First-principles data

1. Sr3Rh2Cu in R-3c: r²SCAN ⟨q_Bader⟩(Sr) 1.26 e, ⟨q_Bader⟩(Rh) -1.48 e, ⟨q_Bader⟩(Cu) -0.82 e
2. tetragonal LiSrPdAs₂ in #119: r²SCAN ⟨q_Bader⟩(Li) 0.86 e, ⟨q_Bader⟩(Sr) 1.41 e, ⟨q_Bader⟩(Pd) -0.49 e, ⟨q_Bader⟩(As) -0.89 e
3. orthorhombic Mg₈RuIn₂ in #71: r²SCAN ⟨q_Bader⟩(Mg) 1.40 e, ⟨q_Bader⟩(Ru) -5.71 e, ⟨q_Bader⟩(In) -2.76 e
4. hexagonal Sr₅Al₅Si in #187: r²SCAN ⟨q_Bader⟩(Sr) 1.24 e, ⟨q_Bader⟩(Al) -0.77 e, ⟨q_Bader⟩(Si) -2.36 e
5. orthorhombic Cu₁₄ZnGe in #38: r²SCAN ⟨q_Bader⟩(Cu) -0.01 e, ⟨q_Bader⟩(Zn) 0.24 e, ⟨q_Bader⟩(Ge) -0.11 e
6. cubic ScRhCuAl in #216: r²SCAN ⟨q_Bader⟩(Sc) 1.56 e, ⟨q_Bader⟩(Rh) -2.08 e, ⟨q_Bader⟩(Cu) -0.80 e, ⟨q_Bader⟩(Al) 1.31 e
7. rhombohedral TaNi₄Ga₃ in #166: r²SCAN ⟨q_Bader⟩(Ta) 1.25 e, ⟨q_Bader⟩(Ni) -0.48 e, ⟨q_Bader⟩(Ga) 0.23 e
8. orthorhombic Sr₃Ag₄Sb₄ in #71: r2SCAN+rVV10 ⟨q_Bader⟩(Sr) 1.40 e, ⟨q_Bader⟩(Ag) -0.21 e, ⟨q_Bader⟩(Sb) -0.84 e
9. HfTi2AlC in P4/mmm: r²SCAN ⟨q_Bader⟩(Hf) 1.24 e, ⟨q_Bader⟩(Ti) 1.25 e, ⟨q_Bader⟩(Al) -1.32 e, ⟨q_Bader⟩(C) -2.41 e
10. Bi2CuInSe5 in Cmc21: r2SCAN+rVV10 ⟨q_Bader⟩(Bi) 1.09 e, ⟨q_Bader⟩(Cu) 0.42 e, ⟨q_Bader⟩(In) 1.17 e, ⟨q_Bader⟩(Se) -0.75 e
11. orthorhombic LaNiZn₂Al in #44: r²SCAN ⟨q_Bader⟩(La) 1.48 e, ⟨q_Bader⟩(Ni) -1.36 e, ⟨q_Bader⟩(Zn) -0.52 e, ⟨q_Bader⟩(Al) 0.91 e
12. orthorhombic ScTi₂Pt₂In₃ in #38: r²SCAN ⟨q_Bader⟩(Sc) 1.57 e, ⟨q_Bader⟩(Ti) 1.42 e, ⟨q_Bader⟩(Pt) -1.80 e, ⟨q_Bader⟩(In) -0.27 e
13. monoclinic Na₂CS₃ in #15: r²SCAN ⟨q_Bader⟩(Na) 0.87 e, ⟨q_Bader⟩(C) -0.57 e, ⟨q_Bader⟩(S) -0.39 e
14. hexagonal La₅Pb₃C in #193: r²SCAN ⟨q_Bader⟩(La) 1.39 e, ⟨q_Bader⟩(Pb) -1.66 e, ⟨q_Bader⟩(C) -1.98 e
15. Sr12Ti8O27 in P-1: r2SCAN+U ⟨q_Bader⟩(Sr) 1.60 e, ⟨q_Bader⟩(Ti) 2.26 e, ⟨q_Bader⟩(O) -1.38 e
16. Sr4Pd in I4/mmm: r2SCAN+rVV10 ⟨q_Bader⟩(Sr) 0.66 e, ⟨q_Bader⟩(Pd) -2.64 e
17. hexagonal ScPt₂Ge in #194: r²SCAN ⟨q_Bader⟩(Sc) 1.73 e, ⟨q_Bader⟩(Pt) -1.09 e, ⟨q_Bader⟩(Ge) 0.45 e
18. rhombohedral Cs₄MnAs₂Cl₁₂ in #166: r2SCAN+U+rVV10 ⟨q_Bader⟩(Cs) 0.88 e, ⟨q_Bader⟩(Mn) 1.46 e, ⟨q_Bader⟩(As) 1.38 e, ⟨q_Bader⟩(Cl) -0.64 e
19. rhombohedral Rb₂La₂IrO₇ in #167: r²SCAN ⟨q_Bader⟩(Rb) 0.84 e, ⟨q_Bader⟩(La) 2.14 e, ⟨q_Bader⟩(Ir) 2.22 e, ⟨q_Bader⟩(O) -1.17 e
20. tetragonal NpTe₂ in #129: r2SCAN+rVV10 ⟨q_Bader⟩(Np) 1.62 e, ⟨q_Bader⟩(Te) -0.81 e
21. cubic GdBi in #225: r2SCAN+rVV10 ⟨q_Bader⟩(Gd) 1.58 e, ⟨q_Bader⟩(Bi) -1.58 e
22. orthorhombic La₂Ni₅Pt₅ in #47: r²SCAN ⟨q_Bader⟩(La) 1.66 e, ⟨q_Bader⟩(Ni) 0.06 e, ⟨q_Bader⟩(Pt) -0.73 e
23. monoclinic RbTl₂F₈ in #12: r²SCAN ⟨q_Bader⟩(Rb) 0.93 e, ⟨q_Bader⟩(Tl) 1.99 e, ⟨q_Bader⟩(F) -0.61 e
24. CuAuAl in I4mm: r²SCAN ⟨q_Bader⟩(Cu) -0.33 e, ⟨q_Bader⟩(Au) -1.52 e, ⟨q_Bader⟩(Al) 1.85 e